According to rev-vdW-DF2, Zn4SSe2Te (space group R3m) (remark: doubtful: the gap is so narrow that the bands may be inverted) has an electron band mass of 0.07 m_0. According to optB88-vdW, a free-standing 2D crystal of Y2CI2 (space group P-3m1) (3 layers thick) has an electron band mass of 0.32 m_0. At the rMS-RPBEl level, AgRbS3 (space group C2/c) shows an electron band mass of 0.63 m_0. According to PBEsol+D3(BJ), Mg2SeIBr (space group C2/m) (remark: doubtful) has an electron band mass of 0.38 m_0. At the SCAN+rVV10 level, InAl2Si3C3N3 (space group P31m) shows an electron band mass of 0.37 m_0. According to GGA-PBEsol, Sn2SiGeO8 (space group C2) has an electron band mass of 0.46 m_0. At the GGA-PBEsol level, YMn3Ga4O12 (space group Im-3) (remark: not the ground state) shows an electron band mass of 1.46 m_0. According to r²SCAN+rVV10, a free-standing 2D crystal of BiScSb2Se6 (space group Cm) (1L) has an electron band mass of 0.22 m_0. At the LDA level, HgCd2SnS4 (space group I-4) shows an electron band mass of 0.34 m_0. According to r²SCAN+D3(BJ), a free-standing 2D crystal of ordered W0.2Mo0.8S2 (space group Cm) (2 layers thick) has an electron band mass of 0.42 m_0. At the GGA-PBEsol level, GaAlLi2TeSe3 (space group P1) shows an electron band mass of 0.27 m_0. According to HSE12s, Li2TeI6 (space group R-3) (remark: doubtful) has an electron band mass of 2.42 m_0. According to MGGAC, Zr3S5Te (space group P31m) has an electron band mass of 0.69 m_0. According to SOGGA, AuRb3I2 (space group I4/mmm) has an electron band mass of 0.61 m_0. According to r²SCAN, ScTaO4 (space group Cmmm) (remark: doubtful) has an electron band mass of 0.86 m_0. At the r²SCAN level, InAgSeTe (space group Cc) shows an electron band mass of 0.06 m_0. According to LAK, SnHfS4 (space group Imma) has an electron band mass of 0.28 m_0. At the rVV10 level, a free-standing 2D crystal of ordered Sr0.5Ca0.5I2 (space group P2/m) (1L) (remark: doubtful) shows an electron band mass of 0.59 m_0. According to LAK, AlZnAsSe (space group R3m) has an electron band mass of 0.17 m_0. At the HSE level, CdCaPH (space group P63mc) shows an electron band mass of 0.44 m_0. According to GGA-PBEsol, titanium(IV) oxide (space group C2/c) has an electron band mass of 1.41 m_0. Experimentally, TiO2 (anatase, I41/amd) has an electron mass of 1 m_e (smallest effective mass, slightly oxygen-deficient). According to r²SCAN+D3(BJ), HfCu2S3 (space group P21/m) (remark: doubtful) has an electron band mass of 0.94 m_0. According to LDA, ordered Sc0.4In0.6N (space group R3m) has an electron band mass of 0.16 m_0. According to HISS, a free-standing 2D crystal of TlLiCl4 (space group C2/m) (3 layers thick) has an electron band mass of 0.51 m_0.